r2SCAN+rVV10 run on orthorhombic La₂AgInSe₅ [Cmc2₁] finished: Ag-site V_zz = -2.66 ×10²¹ V/m², Ag quadrupolar asymmetry parameter η_Q = 0.71, In-site V_zz = 3.45 ×10²¹ V/m², In quadrupolar asymmetry parameter η_Q = 0.60, modulus of the indium nuclear quadrupole coupling e²Qq/h = 64.5 MHz, max. NQR freq. (In) = 10.4 MHz